| Formula | Symmetry | System | Theory | Remark | Result |
|---|---|---|---|---|---|
| 7.5 S/nm² adsorbed on the initially bare 4H-SiC (11-20) surface | - | 1.07 nm² cell | HSE06//r²SCAN+rVV10 | r2SCAN+rVV10 missed its lab check on level shifts | vacuum-referenced VBM of the slab's upper half -6.12 eV; lowest unoccupied state in the upper half of the slab, referenced to the vacuum level -3.59 eV |
| amorphous indium gallium zinc oxide with an atomic ratio of In:Ga:Zn = 5:1:6 | - | O atom (bonded to 2 In and 2 Zn; 2.09 Å from the defect) at an O vacancy with one H 3.7 Å away (charge -1; as H on metal; the missing O was bonded to 2 In and 2 Zn; the metals nearest to the vacant site are Zn at 1.8 Å, In at 2.0 Å, Zn at 2.3 Å, In at 2.7 Å and In at 3.4 Å) | r²SCAN | not checked against measurements; a learned potential made the glass; it may ionize in a larger cell; metals trap two of the electrons, and in HSE06 such forms are almost never as stable as charge +1; without the cell's charged background, about 0.2 eV higher per unit of positive charge; with the core hole its sign may differ | initial-state O 1s core-level binding energy shift relative to the O average in the defect-free film -0.60 eV; initial-state O 1s core-level binding energy shift relative to the same atom in the defect-free structure -0.44 eV |
| a single Mn adatom at a close-packed step of Rh(100) | - | - | transition-state theory on PBEsol | the same calculation in r2SCAN+rVV10 missed its lab check on barriers; the prefactor is assumed, and may be tenfold off | single-path rate of adatom descent at the step via atomic exchange at 25 °C 1.5e-07 s⁻¹; single-path rate of adatom descent at the step via atomic exchange at 100 °C 0.0011 s⁻¹; single-path rate of adatom descent at the step via atomic exchange at 250 °C 32 s⁻¹; single-path rate of adatom descent at the step via atomic exchange at 400 °C 9100 s⁻¹ |
| bare InAs(110) | - | W atom (in F5W; bonded to 5 F, and to As of the surface) of the adsorbed product of the step WF6 → WF5* + F*, coverage 0.64 per nm² | r²SCAN ΔSCF on r²SCAN+rVV10 geometries | its lab check passed, but had no case like this; its calibration, in a metal, may not carry over; the product may have lower forms; less sure, as electrons probably drifted into a level that the hole pulls down; less sure for a transition metal in a compound | binding energy E_b of the tungsten 4f7/2 level with respect to the vacuum level of the surface without adsorbates (calibrated to one measured line) 40.01 eV |
| rock-salt magnesium monoxide | - | manganese atom occupying a magnesium lattice site, charge +1, spin 2, about D4h symmetry, nucleus: Mg with 6 O at 2.07 to 2.11 Å, 4.24 Å from the atom with the most spin, mean of 2 alike | HSE06 | the isotropic part lacks core polarization | ²⁵Mg HFC principal component A_ii (smallest in magnitude) -0.46 MHz; magnesium-25 hyperfine interaction along the principal axis of second-strongest coupling -0.46 MHz; ²⁵Mg HFC principal component A_ii (largest in magnitude) -0.80 MHz |
| wurtzite AlN | P63mc | Ga on Al's site next to Hf on Al's site, charge -1, atom: Ga with 3 N at 2.02 to 2.07 Å, part of the defect | r²SCAN | - | ground-state partial charge on gallium from Bader analysis 0.70 e |
| beta-gallium sesquioxide | - | lead atom occupying a gallium lattice site, on the Ga site with 6 O neighbours at a mean 2.00 Å, net spin 0 μB at charge +1 and 1 μB at charge 0 | HSE06 | one charge is never the lowest (negative U); such energies were too low in their lab check | vertical photoionisation energy for electron release from charge state 0 2.03 eV |
| Si(100)-(2×1), with one H on each dimer atom | - | reaction Si-H* + PO(OMe)3 → Si-PO(OMe)2* + MeOH (ligand exchange on a hydrogen-ended surface), 1.18 nm² cell | r²SCAN+rVV10 | not checked against measurements | E_ads before reaction (negative = bound) -0.49 eV; ΔE_rxn (separated reactants → separated products) 0.34 eV; reaction energy from isolated reactants to adsorbed products (before desorption) 0.08 eV; desorption energy of the gas-phase product 0.26 eV |
| reaction SiCl4* → SiCl3* + Cl* on Si-terminated C54-TiSi2(111) precovered with 3.3 (Cp) per nm² | - | 1.82 nm² cell | rev-vdW-DF2 | - | Si–Cl distance in the transition state, breaking bond 2.83 Å; magnitude of the imaginary vibrational wavenumber at the saddle point, slab kept rigid 50 cm-1; net QTAIM charge on the adsorbate in the transition state -0.84 e; ZPE correction to the forward barrier -0.06 eV |
| GaSb (F-43m) with Cd replacing 1.56% of the Ga atoms (2.7×10²⁰ cm⁻³) | - | periodic array of neutral dopants, at the undoped r2SCAN+rVV10 lattice, no spin-orbit coupling | r²SCAN | not checked against measurements | distance of E_F below the VB edge (undoped host, equal number of holes, jellium countercharge) 0.163 eV |
| hafnium(IV) silicate | #141 | titanium atom occupying a hafnium lattice site paired with a silicon vacancy, charge -3, spin 1/2, about Cs symmetry, nucleus: Ti with 6 O at 1.75 to 2.39 Å, part of the defect, 3.73 Å from the atom with the most spin | DD-PBE0 on HSE06 geometries | transition-metal guests' couplings missed their lab check | isotropic part of the ⁴⁷Ti hyperfine tensor 0.14 MHz; dipolar hyperfine constant T for ⁴⁷Ti (A∥ = a_iso + 2T) -0.12 MHz |
| SiO2(101) (α-cristobalite, 4.9 single silanols/nm²) | - | reaction O-SnBr3* + NH3 → O-SnBr2(NH2)* + HBr (co-reactant's ligand exchange; following O-H* + SnBr4 → O-SnBr3* + HBr; the grafted Sn is bonded to one O of the surface), 1.63 nm² cell | HSE06-D3(BJ)//r²SCAN+rVV10 | not checked against measurements | E_ads before reaction (negative = bound) -1.21 eV; ΔE_rxn (separated reactants → separated products) 0.76 eV; reaction energy from separated reactants to separated products at the most favorable site found 0.72 eV; reaction energy from isolated reactants to adsorbed products (before desorption) 0.26 eV; desorption energy of the gas-phase product 0.50 eV |
| theta-Al2O3 | C2/m | F on O's site next to interstitial H, charge -1, spin 1/2, on the O site with 3 Al at a mean 1.83 Å, about C1 symmetry | HSE06 | this charge is never the stable one | combined contribution of all aluminum atoms to the net spin magnetisation 0.57 electrons; combined contribution of all fluorine atoms to the net spin magnetisation 0.07 electrons; combined contribution of all hydrogen atoms to the net spin magnetisation 0.03 electrons; combined contribution of all oxygen atoms to the net spin magnetisation 0.33 electrons |
| clean (100) surface of TiN | - | etch step CH3Cl(g) → CH3 (on 1 Ti) + Cl (on 1 Ti) (CH3Cl breaking its C-Cl bond), 1.16 nm² cell | r²SCAN+rVV10 | not checked against measurements; its electronic state is in doubt | reactant adsorption energy before reaction (negative means binding) -0.55 eV; reaction energy ΔE_r from the isolated reactants to the product -2.25 eV |
| pristine titanium (0001) substrate | - | Cl atom (in Cl4W; bonded to W, and to 2 Ti of the surface; one of 4 alike) of the adsorbed product of the step WCl5 → WCl4* + Cl*, coverage 0.84 per nm² | PBEsol ΔSCF on r²SCAN+rVV10 geometries | its lab check passed, but had no case like this; the product may have lower forms | E_B(Cl 2p3/2) (E_F = 0, calibrated to one experimental line) 199.77 eV |
| diffusion of the pair of substitutional Mn and a vacancy on Al sites along the Σ3 (112)[1-10] symmetric tilt grain boundary in L12 Al3Sc | - | - | r²SCAN | not checked against measurements | energy barrier to migration along [1-10] 1.45 eV; energy barrier to migration along [11-1] 1.06 eV; migration barrier along the easiest direction, referenced to bulk -0.13 eV; migration barrier in the easiest direction minus the bulk's, plus the segregation energy -0.70 eV |